| Compound | Space group | Case | Method | Remark | Effective mass of electrons [m_e] |
|---|---|---|---|---|---|
| trigonal SrCa2As2 | P-3m1 | - | DFT-PBEsol | - | 0.66 |
| triclinic Ag4SiGeS6 | P1 | uniaxial strain ε = -2% along [100] | DFT (r2SCAN) | - | 0.21 |
| tetragonal In2B3N5 | I-4m2 | - | DFT (r2SCAN) | - | 0.23 |
| orthorhombic Cs4Ag2PAs | Amm2 | (100) in-plane biaxial strain of -0.8% | DFT-PBEsol | doubtful | 0.36 |